First-principles data

As measured, SiO2 (amorphous) has an electron mass of 0.5 m_e (film, tunnelling effective mass, thermally grown thin oxide, Fowler-Nordheim tunnelling).
Q: What does r2SCAN give for SiO2 (space group Ima2)?
A: The electron band mass is 0.62 mₑ.